Simulation summary

crystal, symmetry, case, functional, remark, theoretical band gap [eV]
Ti4PdHg, P4/mmm, -, DFT-HSE06, -, 0.00
InB4As5, No. 44, -, DFT-PBEsol, -, 0.00
ordered MgCl1.5Br0.5, No. 25, -, HSE06+D3(BJ), -, 5.41
TaRhNiLi, No. 119, -, DFT-PBEsol, -, 0.00
Cs2CaCl2I2, No. 139, uniaxial strain ε = +1.5% along [100], DFT-PBEsol, -, 4.33
Al4CO4, No. 36, "+2% strain along [010], no Poisson relaxation", DFT-HSE06, -, 5.17
TlTeH, P-1, "+1.6% biaxial strain in the (100) plane, other dimensions held", B3LYP, doubtful, 0.77
Cr5MoSi2, No. 115, -, HSE12s+SOC, -, 0.00
HfMoP, No. 189, fixed HfTiP cell, DFT-HSE06, -, 0.00
CaSiTeO6, No. 188, uniaxial strain ε = +3% along [0001], DFT-HSE06, -, 5.42
Ba2GeO4, No. 139, -, GW (G0W0@PBEsol), -, 4.18
YSc4AlN6, Pmmm, -, DFT-HSE06, -, 1.16